Simulation summary

When an unsupported (101) slab of rutile TiO2 (space group P42/mnm) containing 6 cation layers (2×1 surface supercell (50 Å²), each surface carrying 2 substitutional NH on O sites) is calculated with one-shot HSE06 on r2SCAN+rVV10 orbitals and geometries (remark: not checked against measurements; sensitive to the arrangement of H; one-shot gaps come out too wide in this compound; the k-mesh can miss a band edge), the electron affinity (from the bulk band edge, mean of both faces) is 3.48 eV.

When an In atom (with a share of the trapped electrons; neighbours O at 2.10, 2.13, 2.28, 2.28 and 2.40 Å; nearest metal Ga at 2.76 Å; 1.99 Å from the defect) at an O vacancy (charge 0; the missing O was bonded to 3 In and 1 Ga; nearest metals Ga at 1.7 Å, In at 2.0 Å, In at 2.5 Å, In at 2.7 Å and In at 3.2 Å) in amorphous In-Ga oxide (In:Ga = 1:1) is calculated with r²SCAN (remark: a learned potential made the glass; it may ionize in a larger cell), the gain of s electrons in the atom's sphere (relative to the same atom without the defect) is 0.09.

When an N atom (in C10H23MoN3; bonded to 2 C and Mo) of the adsorbed product of the step O-Mo(NtBu)2(NMe2)* + O → O-Mo(NtBu)2(NMeCH2)* + OH (earlier: Mo(NtBu)2(NMe2)2 binds at O-H and loses NMe2 as HNMe2) on α-cristobalite SiO2(101) with 4.9 single silanols per nm² (coverage 0.61 per nm²) is calculated with HSE06 ΔSCF on r2SCAN+rVV10 geometries (remark: its lab check passed, but had no case like this; the product may have lower forms), the core-level N 1s binding energy (from the vacuum level of the adsorbate-free surface, calibrated to one measured line) is 405.25 eV.

When an O atom (bonded to 2 Ga and 1 Zn; 2.73 Å from the defect) at an O vacancy (charge +2; the missing O was bonded to 1 In, 1 Ga and 1 Zn; nearest metals Zn at 1.7 Å, In at 2.3 Å, Ga at 2.3 Å, Ga at 3.3 Å and Zn at 3.5 Å) in underdense amorphous InGaZnO4 of density 4.75 g/cm³ is calculated with LAK on r2SCAN geometries (remark: such values missed their lab check; a learned potential made the glass; the sign means little, as η is near 1), the quadrupole coupling C_Q of ¹⁷O is -4.76 MHz.

We ran rev-vdW-DF2//r2SCAN+rVV10 on the etch step (*N)2(*NH)SiF + NH3(g) → (*N)2SiF(NH2)···*NH2 (NH3 adding across the Si-N back bond (to *NH)) on β-Si3N4(0001) with surface group densities of 6.0 nm⁻² for NH2 and 6.0 nm⁻² for NH (simulation cell of 1.50 nm²) (remark: r2SCAN+rVV10 missed its lab check on barriers; a higher saddle may lie on the way) and found that its activation barrier (from the adsorbed state) is 2.17 eV, its transition-state energy (relative to the separated reactants) is 1.86 eV and its reverse barrier is 0.56 eV.

When the reaction O-H* + Ru(tmm)(CO)3 → O-Ru(CO)3(tmm·H)* (Ru(tmm)(CO)3 = tricarbonyl(trimethylenemethane)ruthenium) at a full inhibitor layer of trimethoxy(propyl)silane (bound by Si(nPr)(OMe)3 + H* → SiC5H13O2* + CH4O; 2.5 per nm²), less one molecule per cell, on amorphous HfO2 with 6.7 OH per 100 Å² of surface (A = 1.19 nm² per cell) is calculated with r2SCAN+rVV10 (remark: one patch of a glass that a learned potential made), the Bader charge of the reacting O atom at the transition state is -1.17 e, the Bader charge of the reacting H atom at the transition state is 0.42 e, the Bader charge of the reacting Ru atom at the transition state is 1.09 e and the Bader charge of the reacting C atom at the transition state is -0.15 e.

When the I1 stacking fault on (0001) in Ti (P63/mmc) (under 3% tensile strain along the plane's normal, counting the work against that constant stress) is calculated with LDA on r2SCAN geometries (remark: not checked against measurements), the fault energy is 176 mJ/m².

When the gas-phase dissociative ionization e⁻ + MoOCl(OEt) → MoCl(OEt)⁺ + O + 2 e⁻ is calculated with ωB97M-V//ωB97X-D3(BJ) (remark: not checked against measurements), the thermochemical threshold energy at 0 K is 13.96 eV.

We ran HSE06 on r2SCAN+rVV10 geometries on a free-standing (0001) film of 4 cation layers cut from wurtzite (P63mc) AlN (bare, faces named by its polarization as cut) (remark: not checked against measurements; the film left that phase as it relaxed, and what it became depends on the search; the k-mesh can miss a band edge) and found that its ionisation energy (polarization's positive face) is 6.19 eV, its ionisation energy (polarization's negative face) is 6.20 eV, its electron affinity (polarization's positive face) is 1.10 eV, its electron affinity (polarization's negative face) is 1.12 eV and its calculated band gap (counting any surface states) is 5.08 eV.

When Mn guest atoms at the symmetric (10-12)[1-210] tilt boundary of hcp Ru (dopant on Ru site, 5.84 dopant atoms/nm²) is calculated with GGA-PBEsol (remark: the functionals differ on the solute's moment), the magnetic moment of the Mn solute is 0.00 μB.

We ran scalar-relativistic ωB97M-V on the isolated neutral Si–Ge diatomic system (pair energy minus the sum of the isolated-atom energies, lowest state found) (remark: not checked against measurements) and found that its interaction energy (1.1 Å apart) is 43.92 eV, its interaction energy (1.2 Å apart) is 28.68 eV, its interaction energy (1.3 Å apart) is 18.33 eV, its interaction energy (1.4 Å apart) is 11.19 eV, its interaction energy (1.5 Å apart) is 6.284 eV and its interaction energy (1.6 Å apart) is 2.976 eV.

When N on C's site next to interstitial N in 4H-SiC (P63mc) (4H polytype, charge 0, Cs symmetry, local vibrational mode: the 4th highest of 5, in a phonon gap) is calculated with r²SCAN (remark: its lab check passed, but had no case like this), the isotope shift of the harmonic wavenumber (¹⁵N in place of ¹⁴N at both of the defect's N) is -6.4 cm-1.

We ran r²SCAN on interstitial C at the asymmetric 52.2° grain boundary (3 -4 0)/(2 -11 10) (Σ75) in CsCl-type NiAl (site ranked 56 of 108 from the most stable by a learned potential, 0.81 solute atoms per nm²) and found that its shortest C-Ni distance is 1.90 Å, its Bader charge of the C solute is -2.17 e and its Voronoi volume of the C solute is 7.9 Å³.

When Ca-doped rutile TiO2 with 1 Ca replacing Ti and 2 interstitial H per 16 formula units (most stable configuration found, cell and ions fully relaxed, P1 symmetry, ideal rutile axes (a ≤ b)) is calculated with GGA-PBEsol (remark: not checked against measurements; the rutile cell can't hold a distortion that may lower it), the lattice constant a is 4.570 Å, the lattice constant b is 4.705 Å, the lattice constant c is 2.983 Å, the volume per formula unit is 32.06 Å³ and the largest deviation of a cell angle from 90° is 1.5 degrees.

We ran r2SCAN ΔSCF on the O atom (of those within 4 Å) whose 1s level changes most at an O vacancy (charge +2) in amorphous indium gallium zinc oxide with an atomic ratio of In:Ga:Zn = 5:1:6 (remark: not checked against measurements; a learned potential made the glass; some sites aren't minima in HSE06; some sites include a lasting rearrangement of the glass) and found that its scatter (1σ) of the core-level O 1s binding-energy shift (over 16 sites) is 0.50 eV.

We ran one-shot HSE06 on r2SCAN+rVV10 orbitals and geometries on a free-standing (010) film of 6 cation layers cut from non-polar orthorhombic (Pbcn) Hf0.5Zr0.5O2 (indexed on a 4.9 × 5.7 × 5.2 Å cell, Hf and Zr in alternate planes, with 1 H2O taken up on each face per 26 Å² cell) (remark: not checked against measurements) and found that its energy of the crystal that it was cut from relative to the bulk monoclinic (P21/c) phase is 82.2 meV per cation.

When the 12 O atoms (those within 4 Å of the defect) at an O vacancy holding one H (charge -1; as H on metal; the missing O was bonded to 1 In, 1 Ga and 1 Zn; nearest metals Zn at 1.8 Å, In at 2.3 Å, Ga at 2.8 Å, Zn at 3.2 Å and Ga at 3.5 Å) in amorphous In-Ga-Zn oxide (In:Ga:Zn = 1:3:2) is calculated with r²SCAN (remark: not checked against measurements; a learned potential made the glass; metals trap two of the electrons, and in HSE06 such forms are almost never as stable as charge +1; includes a lasting rearrangement of the glass; without the cell's charged background, about 0.2 eV higher per unit of positive charge), the mean initial-state O 1s binding-energy shift (relative to the same atoms without the defect) is -0.04 eV.

We ran binary-encounter-Bethe (BEB) theory on Hartree-Fock orbitals with an ωB97M-V threshold on gaseous Zr(SiH3)Cl3 (name: trichloro(silyl)zirconium) (remark: not checked against measurements; Hartree-Fock's electronic state may differ from DFT's) and found that its total electron-impact ionization cross section at 10 eV is 0.0636 Å², its total electron-impact ionization cross section at 12 eV is 0.449 Å², its total electron-impact ionization cross section at 15 eV is 2.05 Å², its total electron-impact ionization cross section at 20 eV is 6.51 Å², its total electron-impact ionization cross section at 30 eV is 12.2 Å² and its total electron-impact ionization cross section at 50 eV is 16.3 Å².

When H loss from cyclo[C(CF3)CHC(CF3)OSiHO]* to the surface, giving cyclo[C(CF3)CHC(CF3)OSiO]* + H*, on Rh(111) is calculated with r2SCAN+rVV10//rev-vdW-DF2 (remark: not checked against measurements; the slab's lower magnetic state isn't used), the reaction energy (each species adsorbed separately) is 0.20 eV.

We ran r2SCAN-D4//ωB97X-D3(BJ) on the ionizing collision of an electron with a free CH2F molecule producing CH2 + F⁺ + 2e (remark: not checked against measurements) and found that its thermochemical threshold energy at 0 K is 22.61 eV.

We ran ωB97X-D3(BJ) on the transition state of the gas-phase reaction CH3C(O)OH + Si(NH2)(OSiH3)3 → NH3 + Si(OSiH3)3(OC(O)(CH3)) (singlet path; second reactant: a molecular model of an amino group on oxide; surface modeled: silicon oxynitride) and found that its H-O distance (breaking bond) is 1.36 Å, its H-O Mayer bond order (breaking bond) is 0.39, its Si-N distance (breaking bond) is 1.82 Å, its Si-N Mayer bond order (breaking bond) is 0.92, its H-N distance (forming bond) is 1.16 Å and its H-N Mayer bond order (forming bond) is 0.67.

When the reaction Mo(PhEt)2 → C16H19Mo* + H* (by C-H scission, on the surface's metal atoms; Mo(PhEt)2 = bis(ethylbenzene)molybdenum) at a full inhibitor layer of aniline (bound by aniline → C6H6N* + ½ H2; 4.5 per nm²), less one molecule per cell, on bare TiN(100) slab (A = 1.78 nm² per cell) is calculated with r2SCAN+rVV10 (remark: other bonds change too), the Bader charge of the reacting C atom at the transition state is -0.39 e and the Bader charge of the reacting H atom at the transition state is 0.43 e.

When NH3 adsorbed on Co(0001) (in-plane cell area 0.85 nm²) is calculated with r2SCAN+rVV10//rev-vdW-DF2 (remark: not checked against measurements; at best metastable in rev-vdW-DF2), the mean adsorption energy per adsorbate (negative if bound) (7.1 per nm²) is -0.48 eV.

When the reaction Ni* + H(Me2amd)(g) → Ni(Me2amd)* + H* (on O) (Me2amd = N,N'-dimethylacetamidinate) at a top Ni atom (originally bonded to 5 O) on clean (100) surface of NiO (surface area of 1.38 nm² per cell) is calculated with rev-vdW-DF2//r2SCAN+rVV10 (remark: not checked against measurements), the reaction energy of the ligand's uptake is -1.21 eV.